Simulation summary

r²SCAN predicts that a Ti–O defect pair (Ti<sub>Hf</sub>–O<sub>i</sub>) in polar orthorhombic HfO<sub>2</sub> [Pca2<sub>1</sub>] (minimum-energy configuration at every charge state) (remark: not checked against measurements) has an algebraically smallest eigenvalue of P<sub>ij</sub>, the elastic dipole tensor, in the -2 charge state with E<sub>F</sub> at the valence-band edge (positive if the crystal expands) of -2.2 eV, an intermediate principal value of the elastic dipole tensor (positive = expansive) for charge state -2, Fermi level at the VBM of 7.1 eV and an elastic dipole tensor, max. principal value (q = -2, E<sub>F</sub> at VBM, > 0 for expansion) of 18.0 eV.
HSE06 predicts that a B–H defect pair (B<sub>Si</sub>–H<sub>i</sub>) in 4H-SiC [P6<sub>3</sub>mc] (minimum-energy configuration at every charge state) (remark: not checked against measurements) has a lowest principal value of the force dipole tensor at defect charge q = 0 (positive when it dilates the crystal) of -8.1 eV, a median of the three elastic dipole tensor eigenvalues for the defect with charge 0 (positive when the crystal tends to expand) of -8.1 eV and a maximum eigenvalue of the elastic dipole tensor P<sub>ij</sub> for q = 0 (positive = expansive) of 10.1 eV.
DD-r²SCAN predicts that a N–vacancy defect pair (N<sub>O</sub>–V<sub>Al</sub>) in theta-Al<sub>2</sub>O<sub>3</sub> [C2/m] (minimum-energy configuration at every charge state) (remark: the supercell may bias an open shell's anisotropy; not checked against measurements) has an algebraically smallest eigenvalue of P<sub>ij</sub>, the elastic dipole tensor, in the -2 charge state with E<sub>F</sub> at the valence-band edge (positive if the crystal expands) of -14.8 eV, an intermediate principal value of the elastic dipole tensor (positive = expansive) for charge state -2, Fermi level at the VBM of 3.1 eV and an elastic dipole tensor, max. principal value (q = -2, E<sub>F</sub> at VBM, > 0 for expansion) of 9.0 eV.
r²SCAN predicts that an O–vacancy defect pair (O<sub>N</sub>–V<sub>Al</sub>) in wurtzite AlN [P6<sub>3</sub>mc] (minimum-energy configuration at every charge state) (remark: the spin is unsure; not checked against measurements) has a lowest principal value of the force dipole tensor at defect charge q = 0 (positive when it dilates the crystal) of 0.3 eV, a median of the three elastic dipole tensor eigenvalues for the defect with charge 0 (positive when the crystal tends to expand) of 0.5 eV and a maximum eigenvalue of the elastic dipole tensor P<sub>ij</sub> for q = 0 (positive = expansive) of 6.3 eV.
HSE06 gives interstitial F next to interstitial F in wurtzite GaN [P63mc] (in its lowest form at each charge) (remark: not checked against measurements) an algebraically smallest eigenvalue of P<sub>ij</sub>, the elastic dipole tensor, in the -2 charge state with E<sub>F</sub> at the valence-band edge (positive if the crystal expands) of 15.5 eV, an intermediate principal value of the elastic dipole tensor (positive = expansive) for charge state -2, Fermi level at the VBM of 17.2 eV and an elastic dipole tensor, max. principal value (q = -2, E<sub>F</sub> at VBM, > 0 for expansion) of 32.2 eV.
r²SCAN gives an interstitial N atom in c-Si (minimum-energy configuration at every charge state) an algebraically smallest eigenvalue of P<sub>ij</sub>, the elastic dipole tensor, in the +1 charge state with E<sub>F</sub> at the valence-band edge (positive if the crystal expands) of -8.2 eV, an intermediate principal value of the elastic dipole tensor (positive = expansive) for charge state +1, Fermi level at the VBM of 6.0 eV and an elastic dipole tensor, max. principal value (q = +1, E<sub>F</sub> at VBM, > 0 for expansion) of 13.6 eV.
r²SCAN gives a N–vacancy defect pair (N<sub>O</sub>–V<sub>Ga</sub>) in beta-Ga<sub>2</sub>O<sub>3</sub> [C2/m] (minimum-energy configuration at every charge state) (remark: not checked against measurements) an algebraically smallest eigenvalue of P<sub>ij</sub>, the elastic dipole tensor, in the +4 charge state with E<sub>F</sub> at the valence-band edge (positive if the crystal expands) of 1.2 eV, an intermediate principal value of the elastic dipole tensor (positive = expansive) for charge state +4, Fermi level at the VBM of 3.2 eV and an elastic dipole tensor, max. principal value (q = +4, E<sub>F</sub> at VBM, > 0 for expansion) of 7.6 eV.